Relaxed structures from a DFT study of interstitial H at the 1/2⟨111⟩ edge dislocation in Ta (Im-3m)

They can include metastable forms and reference structures, such as a clean host or a free molecule. Learned potentials proposed many of the starting structures, and made any amorphous part.

The defect in the dipole's cell (HTa414), relaxed in PBEsol with the first 232 atoms held:
415
Lattice="32.7401 0 0 0.522 27.8847 -2.6796 0 0 8.0389" pbc="T T T"
Ta 17.391 17.65 -1.373
Ta 11.855 17.828 -1.352
Ta 14.636 17.769 -1.359
Ta 14.77 22.425 -1.352
Ta 9.01 22.459 -1.354
Ta 11.891 22.471 -1.352
Ta 6.016 26.922 -1.368
Ta 8.977 27.024 -1.365
Ta 6.289 17.736 -1.341
Ta 9.064 17.816 -1.35
Ta 17.841 26.846 -1.341
Ta 11.919 27.045 -1.347
Ta 14.866 26.98 -1.337
Ta 6.184 5.792 -0.051
Ta 9.29 5.956 -0.074
Ta 5.526 10.532 -0.064
Ta 8.22 10.731 -0.057
Ta 18.372 1.148 -0.014
Ta 6.456 1.334 -0.024
Ta 15.372 1.312 -0.002
Ta 9.433 1.44 -0.022
Ta 12.394 1.43 0
Ta 24.4 5.441 -0.013
Ta 0.31 5.53 -0.017
Ta 21.514 5.519 -0.007
Ta 3.221 5.647 -0.031
Ta 18.609 5.633 0.006
Ta 15.654 5.775 0.022
Ta 24.496 10.09 -0.008
Ta 27.282 10.057 -0.012
Ta 30.071 10.093 -0.016
Ta 21.73 10.191 0.004
Ta 32.836 10.195 -0.029
Ta 2.827 10.346 -0.049
Ta 18.999 10.337 0.022
Ta 16.301 10.52 0.037
Ta 13.612 10.721 0.035
Ta 10.917 10.816 -0.008
Ta 19.126 15.146 -0.025
Ta 5.425 15.317 -0.012
Ta 16.416 15.313 -0.011
Ta 8.166 15.443 -0.017
Ta 13.68 15.44 -0.005
Ta 10.923 15.487 -0.01
Ta 8.097 20.133 -0.005
Ta 13.757 20.134 -0.019
Ta 16.574 20.053 -0.031
Ta 10.927 20.164 -0.012
Ta 16.786 24.638 0.001
Ta 8.014 24.724 -0.022
Ta 13.852 24.733 -0.004
Ta 10.933 24.766 -0.014
Ta 12.561 5.95 0.053
Ta 7.46 8.271 1.176
Ta 10.058 8.4 1.231
Ta 20.44 3.291 1.316
Ta 2.375 3.358 1.334
Ta 17.459 3.445 1.331
Ta 5.379 3.523 1.317
Ta 14.437 3.62 1.349
Ta 8.407 3.675 1.308
Ta 11.422 3.705 1.332
Ta 26.337 7.727 1.329
Ta 29.168 7.74 1.324
Ta 23.509 7.775 1.338
Ta 31.992 7.807 1.313
Ta 2.052 7.918 1.29
Ta 4.8 8.064 1.252
Ta 20.884 12.626 1.33
Ta 1.853 12.686 1.319
Ta 18.179 12.797 1.345
Ta 4.556 12.866 1.307
Ta 7.261 13.045 1.297
Ta 10 13.134 1.318
Ta 15.557 17.735 1.316
Ta 7.211 17.77 1.335
Ta 9.994 17.827 1.328
Ta 12.784 17.816 1.326
Ta 7.087 22.419 1.327
Ta 15.732 22.398 1.326
Ta 9.971 22.469 1.326
Ta 12.85 22.462 1.329
Ta 15.854 26.941 1.343
Ta 7.006 26.964 1.311
Ta 9.959 27.041 1.319
Ta 12.899 27.032 1.338
Ta 20.7 7.869 1.353
Ta 17.931 8 1.388
Ta 15.235 8.176 1.435
Ta 15.479 12.982 1.357
Ta 12.756 13.113 1.352
Ta 12.629 8.385 1.503
Ta 4.202 5.692 2.644
Ta 7.202 5.856 2.614
Ta 10.363 5.958 2.646
Ta 1.011 10.242 2.645
Ta 3.728 10.404 2.624
Ta 6.424 10.602 2.617
Ta 9.121 10.777 2.63
Ta 4.454 1.229 2.664
Ta 16.371 1.258 2.674
Ta 7.45 1.376 2.654
Ta 13.385 1.398 2.68
Ta 10.42 1.453 2.664
Ta 22.477 5.488 2.669
Ta 31.122 5.47 2.668
Ta 1.277 5.566 2.659
Ta 19.581 5.592 2.681
Ta 16.645 5.724 2.694
Ta 13.601 5.907 2.734
Ta 25.423 10.071 2.669
Ta 28.213 10.061 2.667
Ta 30.996 10.12 2.661
Ta 22.649 10.151 2.679
Ta 19.905 10.285 2.695
Ta 17.199 10.456 2.713
Ta 14.51 10.66 2.716
Ta 11.815 10.803 2.696
Ta 17.322 15.259 2.665
Ta 6.336 15.366 2.664
Ta 14.595 15.405 2.675
Ta 9.084 15.467 2.664
Ta 11.843 15.481 2.672
Ta 9.04 20.15 2.671
Ta 14.699 20.112 2.657
Ta 11.871 20.161 2.666
Ta 8.988 24.746 2.66
Ta 14.828 24.707 2.678
Ta 11.906 24.763 2.67
Ta 8.321 8.349 3.827
Ta 5.696 8.124 3.917
Ta 3.371 3.411 4.008
Ta 18.457 3.39 4.005
Ta 6.389 3.582 3.99
Ta 15.448 3.561 4.022
Ta 9.412 3.696 3.997
Ta 12.428 3.689 4.02
Ta 27.281 7.724 4.008
Ta 0.189 7.84 3.988
Ta 21.633 7.833 4.026
Ta 24.45 7.754 4.015
Ta 30.111 7.757 4.001
Ta 2.975 7.963 3.957
Ta 10.906 8.393 4.021
Ta 21.789 12.573 4.006
Ta 2.755 12.745 3.994
Ta 19.079 12.739 4.021
Ta 5.456 12.93 3.983
Ta 16.379 12.921 4.033
Ta 8.17 13.087 3.979
Ta 10.92 13.139 4.009
Ta 13.668 13.081 4.038
Ta 16.476 17.695 3.991
Ta 8.136 17.797 4.011
Ta 10.925 17.831 4.008
Ta 13.711 17.797 4.004
Ta 8.049 22.442 4.005
Ta 13.809 22.446 4.009
Ta 16.695 22.367 4.003
Ta 10.931 22.473 4.006
Ta 16.845 26.896 4.022
Ta 7.993 26.998 3.992
Ta 10.939 27.048 4.005
Ta 13.882 27.01 4.021
Ta 18.849 7.953 4.055
Ta 16.126 8.109 4.093
Ta 13.497 8.335 4.184
Ta 17.372 1.202 5.349
Ta 5.456 1.284 5.339
Ta 8.444 1.413 5.335
Ta 23.439 5.462 5.347
Ta 32.085 5.498 5.346
Ta 2.246 5.605 5.333
Ta 5.189 5.74 5.317
Ta 8.249 5.922 5.276
Ta 26.352 10.06 5.348
Ta 29.143 10.073 5.346
Ta 31.918 10.155 5.336
Ta 1.921 10.292 5.318
Ta 4.627 10.466 5.299
Ta 7.32 10.672 5.3
Ta 10.018 10.806 5.327
Ta 18.225 15.203 5.339
Ta 7.25 15.409 5.342
Ta 10.004 15.482 5.346
Ta 12.814 20.15 5.343
Ta 15.638 20.085 5.333
Ta 9.983 20.16 5.349
Ta 7.038 24.697 5.336
Ta 9.961 24.76 5.342
Ta 11.407 1.449 5.353
Ta 14.378 1.357 5.36
Ta 20.549 5.554 5.356
Ta 17.63 5.677 5.368
Ta 14.644 5.837 5.394
Ta 11.507 5.959 5.377
Ta 23.571 10.117 5.355
Ta 20.815 10.236 5.369
Ta 18.097 10.394 5.388
Ta 15.404 10.589 5.397
Ta 12.712 10.77 5.39
Ta 4.518 15.263 5.351
Ta 15.508 15.362 5.352
Ta 12.762 15.465 5.354
Ta 7.156 20.11 5.358
Ta 15.805 24.675 5.359
Ta 12.879 24.753 5.352
Ta 9.189 8.391 6.52
Ta 3.892 8.011 6.624
Ta 6.586 8.191 6.572
Ta 19.451 3.338 6.679
Ta 4.373 3.466 6.682
Ta 16.456 3.501 6.696
Ta 7.401 3.637 6.664
Ta 10.419 3.708 6.684
Ta 13.432 3.663 6.708
Ta 25.393 7.737 6.691
Ta 28.225 7.728 6.686
Ta 22.569 7.802 6.701
Ta 31.052 7.78 6.677
Ta 1.123 7.877 6.66
Ta 19.771 7.909 6.722
Ta 19.98 12.682 6.695
Ta 3.656 12.804 6.67
Ta 17.279 12.858 6.708
Ta 6.357 12.991 6.659
Ta 14.575 13.037 6.719
Ta 9.083 13.117 6.666
Ta 11.839 13.132 6.7
Ta 17.023 8.051 6.76
Ta 14.357 8.252 6.83
Ta 11.758 8.401 6.805
Ta 25.496 17.114 -1.396
Ta 22.802 17.298 -1.403
Ta 20.109 17.491 -1.392
Ta 23.525 22.053 -1.39
Ta 20.571 22.21 -1.371
Ta 17.658 22.332 -1.36
Ta 26.798 26.446 -1.356
Ta 23.83 26.531 -1.361
Ta 20.835 26.686 -1.352
Ta 3.023 26.772 -1.356
Ta 28.189 17.07 -1.337
Ta 30.887 17.214 -1.31
Ta 0.84 17.424 -1.304
Ta 3.546 17.599 -1.323
Ta 26.557 21.905 -1.35
Ta 30.023 21.964 -1.266
Ta 33.035 22.152 -1.319
Ta 3.226 22.286 -1.337
Ta 6.124 22.392 -1.35
Ta 29.762 26.474 -1.337
Ta 32.757 26.609 -1.342
Ta 24.71 19.549 -0.186
Ta 22.078 19.775 -0.092
Ta 19.357 19.93 -0.058
Ta 27.271 0.845 -0.008
Ta 24.328 0.878 -0.024
Ta 30.217 0.891 0.005
Ta 0.451 1.017 0.002
Ta 21.364 0.991 -0.025
Ta 3.453 1.176 -0.011
Ta 27.278 5.415 -0.011
Ta 30.16 5.448 -0.01
Ta 27.286 14.744 -0.016
Ta 24.538 14.804 -0.043
Ta 30.037 14.798 0.014
Ta 21.827 14.965 -0.037
Ta 32.751 14.961 0.01
Ta 2.711 15.146 0
Ta 27.303 19.494 -0.038
Ta 2.492 19.927 0.037
Ta 5.279 20.05 0.007
Ta 25.774 24.199 -0.015
Ta 28.804 24.205 0.015
Ta 22.75 24.332 -0.022
Ta 31.827 24.308 0.009
Ta 2.103 24.483 -0.01
Ta 19.748 24.499 -0.008
Ta 5.077 24.625 -0.024
Ta 32.509 19.771 0.072
Ta 29.888 19.536 0.161
Ta 26.304 3.126 1.326
Ta 29.221 3.143 1.336
Ta 23.383 3.181 1.319
Ta 32.152 3.226 1.341
Ta 26.363 12.405 1.322
Ta 29.123 12.419 1.33
Ta 23.61 12.481 1.32
Ta 31.871 12.524 1.33
Ta 26.393 17.08 1.297
Ta 23.697 17.225 1.28
Ta 21.007 17.429 1.283
Ta 4.456 17.649 1.35
Ta 18.301 17.6 1.302
Ta 27.85 21.931 1.338
Ta 24.59 21.977 1.262
Ta 21.553 22.163 1.304
Ta 4.195 22.324 1.338
Ta 18.624 22.293 1.316
Ta 27.788 26.432 1.337
Ta 24.823 26.49 1.319
Ta 30.76 26.513 1.346
Ta 21.835 26.63 1.324
Ta 1.02 26.663 1.333
Ta 4.023 26.824 1.319
Ta 18.837 26.793 1.336
Ta 29.087 17.105 1.357
Ta 31.784 17.287 1.375
Ta 1.739 17.487 1.37
Ta 31.018 22.032 1.389
Ta 1.275 22.199 1.354
Ta 25.579 19.494 2.484
Ta 25.449 14.771 2.642
Ta 22.727 14.904 2.639
Ta 22.974 19.71 2.569
Ta 20.275 19.884 2.61
Ta 17.506 20.015 2.644
Ta 28.251 0.846 2.678
Ta 22.356 0.946 2.653
Ta 25.31 0.857 2.66
Ta 31.204 0.927 2.685
Ta 1.45 1.068 2.677
Ta 19.37 1.096 2.662
Ta 25.359 5.426 2.667
Ta 28.238 5.42 2.67
Ta 28.205 14.749 2.673
Ta 30.946 14.842 2.696
Ta 0.911 15.025 2.686
Ta 20.026 15.087 2.65
Ta 3.614 15.204 2.676
Ta 28.154 19.479 2.749
Ta 0.669 19.827 2.74
Ta 3.417 19.971 2.705
Ta 6.217 20.082 2.682
Ta 26.785 24.178 2.67
Ta 29.806 24.21 2.687
Ta 23.765 24.267 2.65
Ta 20.744 24.443 2.665
Ta 32.837 24.37 2.679
Ta 3.1 24.534 2.663
Ta 17.767 24.595 2.68
Ta 6.06 24.664 2.655
Ta 30.75 19.615 2.81
Ta 25.62 21.927 3.93
Ta 27.276 3.122 4.01
Ta 21.424 3.249 3.995
Ta 24.358 3.154 4.001
Ta 30.196 3.164 4.017
Ta 0.395 3.266 4.02
Ta 24.526 12.447 3.999
Ta 27.283 12.399 4.005
Ta 30.041 12.444 4.011
Ta 32.781 12.573 4.006
Ta 27.292 17.06 3.999
Ta 29.99 17.15 4.045
Ta 24.593 17.165 3.961
Ta 21.906 17.366 3.959
Ta 2.64 17.545 4.043
Ta 19.208 17.548 3.974
Ta 5.371 17.695 4.024
Ta 28.954 21.912 4.024
Ta 22.544 22.114 3.97
Ta 32.037 22.1 4.045
Ta 2.253 22.244 4.026
Ta 19.596 22.252 3.99
Ta 5.161 22.36 4.013
Ta 25.82 26.456 4.001
Ta 28.777 26.453 4.022
Ta 22.84 26.576 3.999
Ta 31.76 26.558 4.021
Ta 2.022 26.718 4.007
Ta 19.837 26.738 4.011
Ta 5.022 26.876 3.995
Ta 32.682 17.357 4.057
Ta 26.455 19.468 5.214
Ta 23.86 19.644 5.214
Ta 26.291 0.842 5.346
Ta 23.344 0.909 5.334
Ta 20.369 1.041 5.338
Ta 26.318 5.418 5.348
Ta 29.198 5.43 5.35
Ta 23.631 14.848 5.315
Ta 26.366 14.75 5.332
Ta 20.927 15.028 5.327
Ta 21.187 19.835 5.277
Ta 18.437 19.976 5.313
Ta 24.77 24.223 5.325
Ta 27.776 24.2 5.347
Ta 21.75 24.39 5.339
Ta 4.09 24.582 5.338
Ta 29.235 0.867 5.362
Ta 32.195 0.969 5.363
Ta 2.451 1.123 5.352
Ta 29.125 14.765 5.364
Ta 31.851 14.896 5.374
Ta 1.811 15.086 5.363
Ta 1.575 19.879 5.409
Ta 4.346 20.013 5.374
Ta 30.825 24.263 5.374
Ta 1.103 24.429 5.354
Ta 18.756 24.549 5.356
Ta 29.024 19.47 5.507
Ta 31.62 19.699 5.454
H 28.303 22.355 5.825
Ta 25.331 3.135 6.683
Ta 28.249 3.13 6.693
Ta 22.405 3.212 6.676
Ta 31.172 3.193 6.698
Ta 1.382 3.311 6.697
Ta 25.443 12.421 6.68
Ta 28.203 12.403 6.687
Ta 22.698 12.524 6.682
Ta 30.957 12.48 6.691
Ta 0.949 12.629 6.683

The defect in the dipole's cell (HTa414), relaxed in PBEsol with the first 232 atoms held:
415
Lattice="32.7401 0 0 0.522 27.8847 -2.6796 0 0 8.0389" pbc="T T T"
Ta 17.391 17.65 -1.373
Ta 11.855 17.828 -1.352
Ta 14.636 17.769 -1.359
Ta 14.77 22.425 -1.352
Ta 9.01 22.459 -1.354
Ta 11.891 22.471 -1.352
Ta 6.016 26.922 -1.368
Ta 8.977 27.024 -1.365
Ta 6.289 17.736 -1.341
Ta 9.064 17.816 -1.35
Ta 17.841 26.846 -1.341
Ta 11.919 27.045 -1.347
Ta 14.866 26.98 -1.337
Ta 6.184 5.792 -0.051
Ta 9.29 5.956 -0.074
Ta 5.526 10.532 -0.064
Ta 8.22 10.731 -0.057
Ta 18.372 1.148 -0.014
Ta 6.456 1.334 -0.024
Ta 15.372 1.312 -0.002
Ta 9.433 1.44 -0.022
Ta 12.394 1.43 0
Ta 24.4 5.441 -0.013
Ta 0.31 5.53 -0.017
Ta 21.514 5.519 -0.007
Ta 3.221 5.647 -0.031
Ta 18.609 5.633 0.006
Ta 15.654 5.775 0.022
Ta 24.496 10.09 -0.008
Ta 27.282 10.057 -0.012
Ta 30.071 10.093 -0.016
Ta 21.73 10.191 0.004
Ta 32.836 10.195 -0.029
Ta 2.827 10.346 -0.049
Ta 18.999 10.337 0.022
Ta 16.301 10.52 0.037
Ta 13.612 10.721 0.035
Ta 10.917 10.816 -0.008
Ta 19.126 15.146 -0.025
Ta 5.425 15.317 -0.012
Ta 16.416 15.313 -0.011
Ta 8.166 15.443 -0.017
Ta 13.68 15.44 -0.005
Ta 10.923 15.487 -0.01
Ta 8.097 20.133 -0.005
Ta 13.757 20.134 -0.019
Ta 16.574 20.053 -0.031
Ta 10.927 20.164 -0.012
Ta 16.786 24.638 0.001
Ta 8.014 24.724 -0.022
Ta 13.852 24.733 -0.004
Ta 10.933 24.766 -0.014
Ta 12.561 5.95 0.053
Ta 7.46 8.271 1.176
Ta 10.058 8.4 1.231
Ta 20.44 3.291 1.316
Ta 2.375 3.358 1.334
Ta 17.459 3.445 1.331
Ta 5.379 3.523 1.317
Ta 14.437 3.62 1.349
Ta 8.407 3.675 1.308
Ta 11.422 3.705 1.332
Ta 26.337 7.727 1.329
Ta 29.168 7.74 1.324
Ta 23.509 7.775 1.338
Ta 31.992 7.807 1.313
Ta 2.052 7.918 1.29
Ta 4.8 8.064 1.252
Ta 20.884 12.626 1.33
Ta 1.853 12.686 1.319
Ta 18.179 12.797 1.345
Ta 4.556 12.866 1.307
Ta 7.261 13.045 1.297
Ta 10 13.134 1.318
Ta 15.557 17.735 1.316
Ta 7.211 17.77 1.335
Ta 9.994 17.827 1.328
Ta 12.784 17.816 1.326
Ta 7.087 22.419 1.327
Ta 15.732 22.398 1.326
Ta 9.971 22.469 1.326
Ta 12.85 22.462 1.329
Ta 15.854 26.941 1.343
Ta 7.006 26.964 1.311
Ta 9.959 27.041 1.319
Ta 12.899 27.032 1.338
Ta 20.7 7.869 1.353
Ta 17.931 8 1.388
Ta 15.235 8.176 1.435
Ta 15.479 12.982 1.357
Ta 12.756 13.113 1.352
Ta 12.629 8.385 1.503
Ta 4.202 5.692 2.644
Ta 7.202 5.856 2.614
Ta 10.363 5.958 2.646
Ta 1.011 10.242 2.645
Ta 3.728 10.404 2.624
Ta 6.424 10.602 2.617
Ta 9.121 10.777 2.63
Ta 4.454 1.229 2.664
Ta 16.371 1.258 2.674
Ta 7.45 1.376 2.654
Ta 13.385 1.398 2.68
Ta 10.42 1.453 2.664
Ta 22.477 5.488 2.669
Ta 31.122 5.47 2.668
Ta 1.277 5.566 2.659
Ta 19.581 5.592 2.681
Ta 16.645 5.724 2.694
Ta 13.601 5.907 2.734
Ta 25.423 10.071 2.669
Ta 28.213 10.061 2.667
Ta 30.996 10.12 2.661
Ta 22.649 10.151 2.679
Ta 19.905 10.285 2.695
Ta 17.199 10.456 2.713
Ta 14.51 10.66 2.716
Ta 11.815 10.803 2.696
Ta 17.322 15.259 2.665
Ta 6.336 15.366 2.664
Ta 14.595 15.405 2.675
Ta 9.084 15.467 2.664
Ta 11.843 15.481 2.672
Ta 9.04 20.15 2.671
Ta 14.699 20.112 2.657
Ta 11.871 20.161 2.666
Ta 8.988 24.746 2.66
Ta 14.828 24.707 2.678
Ta 11.906 24.763 2.67
Ta 8.321 8.349 3.827
Ta 5.696 8.124 3.917
Ta 3.371 3.411 4.008
Ta 18.457 3.39 4.005
Ta 6.389 3.582 3.99
Ta 15.448 3.561 4.022
Ta 9.412 3.696 3.997
Ta 12.428 3.689 4.02
Ta 27.281 7.724 4.008
Ta 0.189 7.84 3.988
Ta 21.633 7.833 4.026
Ta 24.45 7.754 4.015
Ta 30.111 7.757 4.001
Ta 2.975 7.963 3.957
Ta 10.906 8.393 4.021
Ta 21.789 12.573 4.006
Ta 2.755 12.745 3.994
Ta 19.079 12.739 4.021
Ta 5.456 12.93 3.983
Ta 16.379 12.921 4.033
Ta 8.17 13.087 3.979
Ta 10.92 13.139 4.009
Ta 13.668 13.081 4.038
Ta 16.476 17.695 3.991
Ta 8.136 17.797 4.011
Ta 10.925 17.831 4.008
Ta 13.711 17.797 4.004
Ta 8.049 22.442 4.005
Ta 13.809 22.446 4.009
Ta 16.695 22.367 4.003
Ta 10.931 22.473 4.006
Ta 16.845 26.896 4.022
Ta 7.993 26.998 3.992
Ta 10.939 27.048 4.005
Ta 13.882 27.01 4.021
Ta 18.849 7.953 4.055
Ta 16.126 8.109 4.093
Ta 13.497 8.335 4.184
Ta 17.372 1.202 5.349
Ta 5.456 1.284 5.339
Ta 8.444 1.413 5.335
Ta 23.439 5.462 5.347
Ta 32.085 5.498 5.346
Ta 2.246 5.605 5.333
Ta 5.189 5.74 5.317
Ta 8.249 5.922 5.276
Ta 26.352 10.06 5.348
Ta 29.143 10.073 5.346
Ta 31.918 10.155 5.336
Ta 1.921 10.292 5.318
Ta 4.627 10.466 5.299
Ta 7.32 10.672 5.3
Ta 10.018 10.806 5.327
Ta 18.225 15.203 5.339
Ta 7.25 15.409 5.342
Ta 10.004 15.482 5.346
Ta 12.814 20.15 5.343
Ta 15.638 20.085 5.333
Ta 9.983 20.16 5.349
Ta 7.038 24.697 5.336
Ta 9.961 24.76 5.342
Ta 11.407 1.449 5.353
Ta 14.378 1.357 5.36
Ta 20.549 5.554 5.356
Ta 17.63 5.677 5.368
Ta 14.644 5.837 5.394
Ta 11.507 5.959 5.377
Ta 23.571 10.117 5.355
Ta 20.815 10.236 5.369
Ta 18.097 10.394 5.388
Ta 15.404 10.589 5.397
Ta 12.712 10.77 5.39
Ta 4.518 15.263 5.351
Ta 15.508 15.362 5.352
Ta 12.762 15.465 5.354
Ta 7.156 20.11 5.358
Ta 15.805 24.675 5.359
Ta 12.879 24.753 5.352
Ta 9.189 8.391 6.52
Ta 3.892 8.011 6.624
Ta 6.586 8.191 6.572
Ta 19.451 3.338 6.679
Ta 4.373 3.466 6.682
Ta 16.456 3.501 6.696
Ta 7.401 3.637 6.664
Ta 10.419 3.708 6.684
Ta 13.432 3.663 6.708
Ta 25.393 7.737 6.691
Ta 28.225 7.728 6.686
Ta 22.569 7.802 6.701
Ta 31.052 7.78 6.677
Ta 1.123 7.877 6.66
Ta 19.771 7.909 6.722
Ta 19.98 12.682 6.695
Ta 3.656 12.804 6.67
Ta 17.279 12.858 6.708
Ta 6.357 12.991 6.659
Ta 14.575 13.037 6.719
Ta 9.083 13.117 6.666
Ta 11.839 13.132 6.7
Ta 17.023 8.051 6.76
Ta 14.357 8.252 6.83
Ta 11.758 8.401 6.805
Ta 25.497 17.114 -1.391
Ta 22.803 17.299 -1.4
Ta 20.11 17.491 -1.392
Ta 26.601 21.921 -1.407
Ta 23.539 22.055 -1.4
Ta 20.574 22.209 -1.373
Ta 17.659 22.331 -1.36
Ta 26.803 26.438 -1.361
Ta 23.827 26.534 -1.366
Ta 20.834 26.686 -1.354
Ta 3.021 26.771 -1.358
Ta 28.191 17.07 -1.329
Ta 30.889 17.211 -1.304
Ta 0.841 17.422 -1.299
Ta 3.547 17.598 -1.322
Ta 30.044 21.952 -1.307
Ta 33.043 22.149 -1.323
Ta 3.227 22.288 -1.338
Ta 6.124 22.392 -1.35
Ta 29.769 26.485 -1.341
Ta 32.755 26.607 -1.345
H 28.295 22.39 -0.455
Ta 24.72 19.554 -0.183
Ta 22.085 19.776 -0.093
Ta 19.36 19.931 -0.058
Ta 27.27 0.839 -0.012
Ta 24.327 0.879 -0.027
Ta 30.217 0.893 0.001
Ta 0.45 1.015 0
Ta 21.364 0.992 -0.027
Ta 3.452 1.176 -0.012
Ta 27.278 5.415 -0.012
Ta 30.159 5.448 -0.01
Ta 27.285 14.743 -0.012
Ta 24.537 14.804 -0.041
Ta 30.037 14.797 0.018
Ta 21.826 14.965 -0.036
Ta 32.751 14.958 0.013
Ta 2.711 15.146 0.002
Ta 27.311 19.475 -0.029
Ta 2.494 19.927 0.04
Ta 5.279 20.05 0.008
Ta 25.757 24.212 -0.029
Ta 28.809 24.221 0.001
Ta 22.751 24.332 -0.028
Ta 31.822 24.308 0.007
Ta 2.098 24.483 -0.011
Ta 19.75 24.498 -0.01
Ta 5.076 24.626 -0.024
Ta 32.511 19.768 0.077
Ta 29.891 19.525 0.175
Ta 26.304 3.125 1.325
Ta 29.221 3.144 1.335
Ta 23.383 3.181 1.318
Ta 32.152 3.226 1.34
Ta 26.362 12.405 1.324
Ta 29.122 12.419 1.332
Ta 23.61 12.481 1.321
Ta 31.871 12.523 1.331
Ta 26.392 17.077 1.302
Ta 23.696 17.227 1.281
Ta 21.007 17.43 1.284
Ta 18.301 17.6 1.301
Ta 24.589 21.984 1.26
Ta 21.557 22.162 1.302
Ta 4.194 22.325 1.338
Ta 18.625 22.293 1.315
Ta 27.787 26.444 1.328
Ta 24.817 26.493 1.315
Ta 30.755 26.514 1.338
Ta 21.834 26.631 1.322
Ta 1.015 26.662 1.332
Ta 4.021 26.824 1.318
Ta 18.837 26.793 1.334
Ta 29.086 17.101 1.365
Ta 31.784 17.284 1.381
Ta 1.739 17.487 1.374
Ta 4.456 17.649 1.35
Ta 27.808 21.91 1.391
Ta 31.026 22.03 1.391
Ta 1.273 22.199 1.356
Ta 25.58 19.497 2.49
Ta 25.449 14.772 2.645
Ta 22.727 14.905 2.64
Ta 22.974 19.71 2.568
Ta 20.277 19.884 2.609
Ta 17.507 20.016 2.643
Ta 23.764 24.27 2.644
Ta 22.354 0.948 2.651
Ta 25.31 0.857 2.654
Ta 28.25 0.855 2.674
Ta 31.204 0.927 2.683
Ta 1.449 1.067 2.676
Ta 19.37 1.095 2.661
Ta 25.359 5.427 2.667
Ta 28.238 5.42 2.669
Ta 28.207 14.749 2.679
Ta 30.947 14.841 2.699
Ta 0.911 15.024 2.688
Ta 20.027 15.087 2.651
Ta 3.614 15.205 2.677
Ta 0.668 19.826 2.743
Ta 3.417 19.972 2.706
Ta 6.217 20.082 2.682
Ta 26.781 24.18 2.659
Ta 29.805 24.212 2.682
Ta 20.744 24.443 2.663
Ta 32.834 24.367 2.677
Ta 3.099 24.534 2.662
Ta 17.768 24.595 2.679
Ta 6.06 24.664 2.655
Ta 28.149 19.472 2.774
Ta 30.747 19.615 2.823
Ta 25.64 21.93 3.926
Ta 27.276 3.124 4.007
Ta 21.424 3.249 3.995
Ta 24.357 3.155 3.999
Ta 30.196 3.166 4.016
Ta 0.395 3.265 4.019
Ta 24.525 12.446 4.001
Ta 27.282 12.399 4.007
Ta 30.041 12.444 4.013
Ta 32.782 12.573 4.008
Ta 27.29 17.059 4.008
Ta 24.592 17.166 3.963
Ta 21.905 17.366 3.961
Ta 2.641 17.545 4.045
Ta 19.208 17.548 3.974
Ta 5.371 17.695 4.024
Ta 22.545 22.114 3.97
Ta 32.034 22.095 4.048
Ta 2.254 22.245 4.026
Ta 19.596 22.252 3.989
Ta 5.161 22.36 4.012
Ta 28.776 26.445 4.013
Ta 25.814 26.458 3.991
Ta 22.836 26.577 3.996
Ta 31.755 26.556 4.019
Ta 2.021 26.716 4.007
Ta 19.837 26.738 4.009
Ta 5.022 26.876 3.994
Ta 29.989 17.152 4.052
Ta 32.682 17.355 4.061
Ta 28.911 21.931 4.07
Ta 26.456 19.474 5.224
Ta 23.86 19.644 5.214
Ta 26.29 0.845 5.341
Ta 23.343 0.909 5.332
Ta 20.368 1.042 5.337
Ta 26.318 5.417 5.347
Ta 29.199 5.431 5.349
Ta 26.365 14.751 5.336
Ta 23.63 14.85 5.317
Ta 20.927 15.028 5.327
Ta 21.188 19.834 5.277
Ta 18.437 19.976 5.313
Ta 24.769 24.225 5.32
Ta 27.781 24.192 5.328
Ta 21.748 24.389 5.336
Ta 4.09 24.583 5.337
Ta 29.233 0.866 5.357
Ta 32.194 0.969 5.362
Ta 2.45 1.121 5.352
Ta 29.124 14.766 5.369
Ta 31.85 14.896 5.377
Ta 1.811 15.086 5.365
Ta 1.58 19.879 5.411
Ta 4.347 20.013 5.374
Ta 30.807 24.252 5.362
Ta 1.102 24.427 5.351
Ta 18.756 24.548 5.354
Ta 29.023 19.493 5.523
Ta 31.628 19.692 5.459
Ta 25.331 3.135 6.681
Ta 28.249 3.128 6.691
Ta 22.405 3.212 6.675
Ta 31.172 3.193 6.697
Ta 1.382 3.31 6.697
Ta 25.443 12.421 6.681
Ta 28.203 12.403 6.689
Ta 22.698 12.525 6.682
Ta 30.957 12.48 6.692
Ta 0.949 12.627 6.683
